We ran r²SCAN+rVV10 on a (02-21) slab of Pt3Te8 (space group R-3) and found that its E_vac − EF is 4.79 eV.
We ran DFT (r2SCAN) on a (1 1 2) slab of titanium monosilicide (TiSi) (space group I4_1/amd) and found that its E_vac − EF is 4.45 eV.
When a (10-10) slab of Hf2Al (space group P6_3/mmc) is calculated with DFT (r2SCAN), the E_vac − EF is 3.67 eV.
When the (112) surface of NiCu5Ge2 (space group P4/mmm) (no spin) is calculated with DFT (r2SCAN), the E_vac − EF is 4.80 eV.
When a (1 3 1) slab of Ni2RhGe3 (space group Cmmm) (treated as non-magnetic) is calculated with DFT (r2SCAN), the E_vac − EF is 4.64 eV.
When the (215) surface of TaW2Mo2 (space group P4/nmm) is calculated with DFT (r2SCAN), the E_vac − EF is 4.09 eV.
When a (1 0 0) slab of Cu9O10 (space group C2/m) is calculated with r²SCAN+U+rVV10, the E_vac − EF is 6.56 eV.
When the (12-32) surface of Ti7C6 (space group R-3) is calculated with DFT (r2SCAN), the E_vac − EF is 3.96 eV.
We ran DFT (r2SCAN) on a (3 1 2) slab of tetragonal dimolybdenum boride (space group I4/mcm) and found that its E_vac − EF is 4.35 eV.
We ran r²SCAN+rVV10 on a (1 0 5) slab of HgTlIn2P4 (space group I-42m) and found that its E_vac − EF is 4.67 eV.
We ran DFT (r2SCAN) on a (0001) slab of Ti9In4C6 (space group P-3m1) and found that its E_vac − EF is 4.19 eV.
When a (0 0 1) slab of Nb12O29 (space group C2/m) is calculated with DFT (r2SCAN), the E_vac − EF is 3.27 eV.
When a (1 0 0) slab of alpha-cerium is calculated with DFT (r2SCAN), the E_vac − EF is 3.20 eV. Experiment gives Ce (fcc, Fm-3m) a work function of 2.84 eV.
When a (10-10) slab of CdScHf2N2 (space group P6_3/mmc) is calculated with DFT (r2SCAN), the E_vac − EF is 3.67 eV.
When a (1 0 0) slab of zirconium monogermanide (ZrGe) (space group Fm-3m) is calculated with DFT (PBEsol), the E_vac − EF is 4.40 eV.
We ran DFT (r2SCAN) on the (30-31) surface of PmAl3 (space group P63/mmc) and found that its E_vac − EF is 3.68 eV.
We ran DFT (r2SCAN) on a (1 1 1) slab of Ta10C9 (space group C2/m) and found that its E_vac − EF is 3.78 eV.
We ran DFT (r2SCAN) on a (10-17) slab of PbScS2 (space group R-3m) and found that its E_vac − EF is 4.02 eV.
When a (1 1 1) slab of ZrCoGa2Al3 (space group Cmmm) (treated as non-magnetic) is calculated with DFT (r2SCAN), the E_vac − EF is 4.60 eV.
We ran DFT (r2SCAN) on a (1 2 0) slab of Sc5Os4In (space group P4/m) and found that its E_vac − EF is 3.91 eV.
When a (2 1 0) slab of TaNiAs (space group Pnma) (treated as non-magnetic) is calculated with DFT (r2SCAN), the E_vac − EF is 4.38 eV.
When a (1 1 0) slab of Fe6CoPd (space group P4/mmm) is calculated with DFT (r2SCAN), the E_vac − EF is 4.64 eV.
When the (150) surface of CoZnB (space group Cmcm) is calculated with DFT (r2SCAN), the E_vac − EF is 4.84 eV.
We ran DFT (r2SCAN) on a (1 2 0) slab of Zr5Te4 (space group I4/m) and found that its E_vac − EF is 3.53 eV.
We ran DFT (r2SCAN) on a (0001) slab of zinc tin phosphide (ZnSnP2) (space group P-3m1) and found that its E_vac − EF is 5.97 eV.
When a (1 1 1) slab of ZrZn2Al (space group P4/mmm) is calculated with DFT (PBEsol), the E_vac − EF is 3.97 eV.
When a (1 1 1) slab of Ni2CuZn2Si (space group P4/mmm) (treated as non-magnetic) is calculated with DFT (r2SCAN), the E_vac − EF is 4.60 eV.
We ran DFT (r2SCAN) on a (0 0 1) slab of Sc3Ag2Zn2 (space group I4/mmm) and found that its E_vac − EF is 4.15 eV.
We ran DFT (r2SCAN) on the (100) surface of Y4Sb3O (space group I-42d) and found that its E_vac − EF is 4.40 eV.
We ran DFT (r2SCAN) on the (102) surface of BaPd4AlSi2 (space group P4/mmm) and found that its E_vac − EF is 3.81 eV.
When a (1 1 2) slab of ZrZnSi (space group Pnma) is calculated with DFT (r2SCAN), the E_vac − EF is 4.28 eV.
When a (1 0 -2) slab of CoNi3Si4 (space group P2_1/m) (treated as non-magnetic) is calculated with DFT (r2SCAN), the E_vac − EF is 5.12 eV.